monoclinic HfO2 [P21/c], interstitial Ta, charge -2, spin 1/2, about C1 symmetry, nucleus: Hf with 7 O at 2.11 to 2.27 Å, 3.23 Å from the atom with the most spin by DD-PBE0 on HSE06 geometries (remark: this charge is never the stable one) => net spin on the atom (in its Voronoi cell) 0.092 electrons
c-Si, interstitial zirconium atom, charge +1, spin 3/2, about Td symmetry, nucleus: Si with 4 Si at 2.32 to 2.47 Å and 1 Zr at 2.53 Å, 2.53 Å from the atom with the most spin, mean of 4 alike by DD-PBE0 on HSE06 geometries => net spin on the atom (in its Voronoi cell) 0.076 electrons
4H-SiC [P63mc], boron–fluorine complex (B_{C}–F_{C}), 4H polytype, charge +1, spin 1/2, on the quasi-cubic site of C and the quasi-cubic site of C, about C1 symmetry, nucleus: Si with 2 C at 1.83 to 1.84 Å and 1 B at 1.87 Å, 3.42 Å from the atom with the most spin by HSE06 (remark: this charge is never the stable one) => net spin on the atom (in its Voronoi cell) 0.144 electrons, net s spin on the atom (in its PAW sphere) 0.005 electrons, net p spin on the atom (in its PAW sphere) 0.051 electrons, net d spin on the atom (in its PAW sphere) 0.003 electrons
HfZrO4 [Pc], lanthanum on the zirconium site, polar orthorhombic phase, Hf and Zr in alternate (001) planes, charge 0, spin 1/2, about C1 symmetry, nucleus: Hf with 7 O at 2.02 to 2.27 Å, 4.02 Å from the atom with the most spin by HSE06 (remark: a lower, rearranged state exists) => net spin on the atom (in its Voronoi cell) 0.007 electrons, net p spin on the atom (in its PAW sphere) 0.002 electrons, net d spin on the atom (in its PAW sphere) 0.003 electrons